Q: What does ωB97X-D3(BJ) give for the gas-phase protolysis Pt(CH3O)(CH3)2Cp + CH3OH → Pt(CH3O)2(CH3)Cp + CH4?
A: The ΔS<sub>r</sub>(T = 298 K, P = 1 bar) is -35.8 J/(mol K) and the reaction zero-point energy change ΔE<sub>ZPE</sub> is -3.9 kJ/mol.

Q: What does ωB97X-D3(BJ) give for the gas-phase abstraction pathway from GeH<sub>4</sub> + CF<sub>3</sub> to GeH<sub>3</sub> + CHF<sub>3</sub>?
A: The ΔS<sub>r</sub>(T = 298 K, P = 1 bar) is 7.5 J/(mol K) and the reaction zero-point energy change ΔE<sub>ZPE</sub> is 9.3 kJ/mol.

Task: estimate the ωB97X-D3(BJ) result for the gas-phase abstraction pathway from WOF<sub>4</sub> + SiH<sub>3</sub> to WOF<sub>3</sub> + SiH<sub>3</sub>F.
Answer: ΔS<sub>r</sub>(T = 298 K, P = 1 bar) 31.3 J/(mol K) and reaction zero-point energy change ΔE<sub>ZPE</sub> 6.3 kJ/mol

Q: What does ωB97X-D3(BJ) give for the gas-phase proton-transfer reaction SiCl<sub>3</sub>NH<sub>2</sub> + NH<sub>3</sub> → SiCl<sub>2</sub>(NH<sub>2</sub>)<sub>2</sub> + HCl?
A: The ΔS<sub>r</sub>(T = 298 K, P = 1 bar) is -10.8 J/(mol K) and the reaction zero-point energy change ΔE<sub>ZPE</sub> is -5.8 kJ/mol.

Q: What does ωB97X-D3(BJ) give for the gas-phase abstraction Co(EtCp)2 + CH3 → Co(cyclo[C(CHCH3)CHCHCHCH])(EtCp) + CH4?
A: The ΔS<sub>r</sub>(T = 298 K, P = 1 bar) is 6.9 J/(mol K) and the reaction zero-point energy change ΔE<sub>ZPE</sub> is 6.1 kJ/mol.

Task: estimate the ωB97X-D3(BJ) result for the gas-phase ligand exchange Ti(CH3)2CpCl + Al(CH3)3 → Ti(CH3)3Cp + Al(CH3)2Cl.
Answer: ΔS<sub>r</sub>(T = 298 K, P = 1 bar) 19.0 J/(mol K) and reaction zero-point energy change ΔE<sub>ZPE</sub> -3.4 kJ/mol

Q: What does ωB97X-D3(BJ) give for the reaction of Nb(N(CH<sub>3</sub>)<sub>2</sub>)5 with Al(CH<sub>3</sub>)<sub>3</sub> in the gas phase to give Nb(N(CH<sub>3</sub>)<sub>2</sub>)4(CH<sub>3</sub>) and Al(N(CH<sub>3</sub>)<sub>2</sub>)(CH<sub>3</sub>)<sub>2</sub>?
A: The ΔS<sub>r</sub>(T = 298 K, P = 1 bar) is 21.7 J/(mol K) and the reaction zero-point energy change ΔE<sub>ZPE</sub> is 2.3 kJ/mol.

Task: estimate the ωB97X-D3(BJ) result for the metathesis reaction TaH<sub>3</sub>(CH<sub>3</sub>O)<sub>2</sub> + BH<sub>3</sub> → TaH<sub>4</sub>(CH<sub>3</sub>O) + BH<sub>2</sub>OCH<sub>3</sub> in the gas phase.
Answer: ΔS<sub>r</sub>(T = 298 K, P = 1 bar) 14.0 J/(mol K) and reaction zero-point energy change ΔE<sub>ZPE</sub> 4.9 kJ/mol

Task: estimate the ωB97X-D3(BJ) result for the gas-phase protolysis NbCp(CO)4 + HCl → NbCl(CO)4 + CpH.
Answer: ΔS<sub>r</sub>(T = 298 K, P = 1 bar) 28.7 J/(mol K) and reaction zero-point energy change ΔE<sub>ZPE</sub> 6.7 kJ/mol

Task: estimate the ωB97X-D3(BJ) result for the gas-phase oxidative addition Cu(hfac) + CH3CH2I → Cu(C2H5)(hfac)I (hfac: hexafluoroacetylacetonate) (remark: a species has a lower, rearranged form).
Answer: ΔS<sub>r</sub>(T = 298 K, P = 1 bar) -173.7 J/(mol K) and reaction zero-point energy change ΔE<sub>ZPE</sub> 2.6 kJ/mol

Q: What does ωB97X-D3(BJ) give for gas-phase silyl group transfer between YCl<sub>3</sub> and SiHCl<sub>3</sub> producing Y(SiCl<sub>3</sub>)Cl<sub>2</sub> and HCl (remark: a species has a lower isomer; an atom bridges the metal and another atom in the product)?
A: The ΔS<sub>r</sub>(T = 298 K, P = 1 bar) is -6.3 J/(mol K) and the reaction zero-point energy change ΔE<sub>ZPE</sub> is -7.4 kJ/mol.

Task: estimate the ωB97X-D3(BJ) result for the gas-phase protolysis WH2Cp2 + (CH3)3CNH2 → WH((CH3)3CNH)Cp2 + H2.
Answer: ΔS<sub>r</sub>(T = 298 K, P = 1 bar) -63.7 J/(mol K) and reaction zero-point energy change ΔE<sub>ZPE</sub> -20.5 kJ/mol

Task: estimate the ωB97X-D3(BJ) result for the gas-phase proton-transfer reaction NbF<sub>3</sub>I<sub>2</sub> + HI → NbF<sub>2</sub>I<sub>3</sub> + HF.
Answer: ΔS<sub>r</sub>(T = 298 K, P = 1 bar) -15.2 J/(mol K) and reaction zero-point energy change ΔE<sub>ZPE</sub> 5.9 kJ/mol

Task: estimate the ωB97X-D3(BJ) result for the gas-phase protolysis MoI4 + N2H4 → Mo(NH2NH)I3 + HI.
Answer: ΔS<sub>r</sub>(T = 298 K, P = 1 bar) 3.4 J/(mol K) and reaction zero-point energy change ΔE<sub>ZPE</sub> -13.3 kJ/mol

Task: estimate the ωB97X-D3(BJ) result for the gas-phase proton-transfer reaction WCl<sub>5</sub>F + HF → WCl<sub>4</sub>F<sub>2</sub> + HCl.
Answer: ΔS<sub>r</sub>(T = 298 K, P = 1 bar) -3.0 J/(mol K) and reaction zero-point energy change ΔE<sub>ZPE</sub> -3.7 kJ/mol

Q: What does ωB97X-D3(BJ) give for the gas-phase proton-transfer reaction BBr<sub>3</sub> + CH<sub>3</sub>C(O)OH → BBr<sub>2</sub>OC(CH<sub>3</sub>)(O) + HBr?
A: The ΔS<sub>r</sub>(T = 298 K, P = 1 bar) is -8.5 J/(mol K) and the reaction zero-point energy change ΔE<sub>ZPE</sub> is -11.2 kJ/mol.

Q: What does ωB97X-D3(BJ) give for the gas-phase oxidative addition NbHCp2 + HCl → NbH2Cp2Cl (remark: the path may end in a higher isomer of the product)?
A: The ΔS<sub>r</sub>(T = 298 K, P = 1 bar) is -164.8 J/(mol K) and the reaction zero-point energy change ΔE<sub>ZPE</sub> is 15.6 kJ/mol.

Task: estimate the ωB97X-D3(BJ) result for the metathesis reaction WOF<sub>4</sub> + Ga(CH<sub>3</sub>)<sub>3</sub> → WO(CH<sub>3</sub>)F<sub>3</sub> + Ga(CH<sub>3</sub>)<sub>2</sub>F in the gas phase.
Answer: ΔS<sub>r</sub>(T = 298 K, P = 1 bar) 17.6 J/(mol K) and reaction zero-point energy change ΔE<sub>ZPE</sub> 1.7 kJ/mol

Task: estimate the ωB97X-D3(BJ) result for the gas-phase protolysis TaCl4F + HF → TaCl3F2 + HCl.
Answer: ΔS<sub>r</sub>(T = 298 K, P = 1 bar) -1.8 J/(mol K) and reaction zero-point energy change ΔE<sub>ZPE</sub> -4.3 kJ/mol

Task: estimate the ωB97X-D3(BJ) result for gas-phase CH3CH2I activation by RhCl3 through oxidative addition to yield Rh(C2H5)Cl3I (remark: a ground state's spin is unsure; a species has a lower, rearranged form).
Answer: ΔS<sub>r</sub>(T = 298 K, P = 1 bar) -160.9 J/(mol K) and reaction zero-point energy change ΔE<sub>ZPE</sub> 3.2 kJ/mol

Q: What does ωB97X-D3(BJ) give for the gas-phase ligand exchange Ti(CH3)F3 + Al(CH3)3 → Ti(CH3)2F2 + Al(CH3)2F?
A: The ΔS<sub>r</sub>(T = 298 K, P = 1 bar) is 16.6 J/(mol K) and the reaction zero-point energy change ΔE<sub>ZPE</sub> is -1.7 kJ/mol.

Q: What does ωB97X-D3(BJ) give for the metathesis reaction NiCl<sub>2</sub> + Al(C<sub>2</sub>H<sub>5</sub>)<sub>3</sub> → Ni(C<sub>2</sub>H<sub>5</sub>)Cl + Al(C<sub>2</sub>H<sub>5</sub>)<sub>2</sub>Cl in the gas phase?
A: The ΔS<sub>r</sub>(T = 298 K, P = 1 bar) is -1.2 J/(mol K) and the reaction zero-point energy change ΔE<sub>ZPE</sub> is 2.3 kJ/mol.

Q: What does ωB97X-D3(BJ) give for the formation of PtH(SiHCl<sub>2</sub>)(CH<sub>3</sub>)<sub>2</sub>(CO) from Pt(CH<sub>3</sub>)<sub>2</sub>(CO) and SiH<sub>2</sub>Cl<sub>2</sub> by gas-phase oxidative addition (remark: the bond is only partly broken in the product)?
A: The ΔS<sub>r</sub>(T = 298 K, P = 1 bar) is -176.0 J/(mol K) and the reaction zero-point energy change ΔE<sub>ZPE</sub> is 6.4 kJ/mol.

Q: What does PBE0-D3(BJ) give for the gas-phase reaction Hf(NMe2)(OMe)3 → Hf(OMe)3 + NMe2 (remark: not checked against measurements)?
A: The reaction entropy change at 298 K, 1 bar is 179 J/(mol K).

Q: What does PBE0-D3(BJ) give for the gas-phase reaction Ir(C5Me5)(CO)2 → Ir(CO)2 + C5Me5 (remark: not checked against measurements; spin-orbit coupling is treated only roughly)?
A: The reaction entropy change at 298 K, 1 bar is 189 J/(mol K).

Q: What does ωB97X-D3(BJ) give for the metathesis reaction TiHCl<sub>3</sub> + SiH<sub>4</sub> → TiH<sub>2</sub>Cl<sub>2</sub> + SiH<sub>3</sub>Cl in the gas phase?
A: The ΔS<sub>r</sub>(T = 298 K, P = 1 bar) is 19.4 J/(mol K) and the reaction zero-point energy change ΔE<sub>ZPE</sub> is -2.1 kJ/mol.

Task: estimate the ωB97X-D3(BJ) result for the metathesis reaction TiH<sub>3</sub>I + AlH<sub>3</sub> → TiH<sub>4</sub> + AlH<sub>2</sub>I in the gas phase.
Answer: ΔS<sub>r</sub>(T = 298 K, P = 1 bar) -3.1 J/(mol K) and reaction zero-point energy change ΔE<sub>ZPE</sub> -0.5 kJ/mol

Q: What does ωB97X-D3(BJ) give for the gas-phase insertion SiH2I2 + GeH2 → GeH2ISiH2I?
A: The ΔS<sub>r</sub>(T = 298 K, P = 1 bar) is -152.7 J/(mol K) and the reaction zero-point energy change ΔE<sub>ZPE</sub> is 13.5 kJ/mol.

Task: estimate the ωB97X-D3(BJ) result for the gas-phase abstraction NbH3Cp2 + CH3 → NbH2Cp2 + CH4.
Answer: ΔS<sub>r</sub>(T = 298 K, P = 1 bar) 0.0 J/(mol K) and reaction zero-point energy change ΔE<sub>ZPE</sub> 13.8 kJ/mol

Q: What does ωB97X-D3(BJ) give for the gas-phase reaction Al(CH3CH(CH3)O)(CH3)2 + SiCl(OSiH3)3 → Al(CH3CH(CH3)O)(CH3)Cl + Si(CH3)(OSiH3)3 (second reactant: a molecular model of a chloride; surface modeled: silica) (remark: the pair has a much lower bound form, so the molecule may stay on the site instead)?
A: The ΔS<sub>r</sub>(T = 298 K, P = 1 bar) is -38.4 J/(mol K) and the reaction zero-point energy change ΔE<sub>ZPE</sub> is 6.2 kJ/mol.

Q: What does ωB97X-D3(BJ) give for F + In(CH<sub>3</sub>)<sub>3</sub> → HF + In(CH<sub>2</sub>)(CH<sub>3</sub>)<sub>2</sub> (abstraction, gas phase)?
A: The ΔS<sub>r</sub>(T = 298 K, P = 1 bar) is 20.7 J/(mol K) and the reaction zero-point energy change ΔE<sub>ZPE</sub> is -9.0 kJ/mol.

Q: What does ωB97X-D3(BJ) give for the bimolecular gas-phase abstraction step SiCl3 + IrCl3 → SiCl4 + IrCl2?
A: The ΔS<sub>r</sub>(T = 298 K, P = 1 bar) is -44.6 J/(mol K) and the reaction zero-point energy change ΔE<sub>ZPE</sub> is 2.6 kJ/mol.